Simulation summary

DFT-r2SCAN predicts that CsK₃AuCl₃ (space group Pm3̄m, no. 221) ((111) biaxial strain, ε = -3%) has a lowest optical-branch frequency at the BZ center (negative for an imaginary mode) of 19.12 cm⁻¹, an average high-frequency dielectric constant of 2.620, a directionally averaged long-wavelength refractive index of 1.619 and a Δn (n_e − n_o) of 0.006.

DFT-r2SCAN gives Si₆CSn₂Ge₃ (space group C2, no. 5) a lowest optical-branch frequency at the BZ center (negative for an imaginary mode) of 80.62 cm⁻¹.